First-principles data

| compound | space group | functional | result |
|---|---|---|---|
| C17H12Cl2FeO | #2 | r2SCAN+rVV10 shifted to the HSE06 gap | refractive index at 589 nm for light polarized at 47° to b 1.74; index of refraction at 45° to the a-axis for a wavelength of 589 nm 1.96; refractive index at 589 nm at 18° to the c axis 1.99 |
| lead sesquioxide (Pb2O3) | #31 | r2SCAN shifted to the HSE06 gap | real part of the refractive index for E ∥ a at 589 nm 3.78; refractive index for 589 nm light polarised parallel to the b-axis 2.86; refractive index at 589 nm for light polarized along c 3.00 |
| ZnMn2F6 | P42/mnm | r2SCAN+U shifted to the HSE06 gap | refractive index for 589 nm light polarised normal to the c axis 1.51; refractive index at 589 nm for light polarized along c 1.53 |
| Na2Au2P2S6 | #5 | r2SCAN shifted to the HSE06 gap | index of refraction at 20° to the a-axis for a wavelength of 589 nm 2.41; refractive index at 589 nm at 10° to the c axis 2.56; refractive index for 589 nm light polarised parallel to the b-axis 2.65 |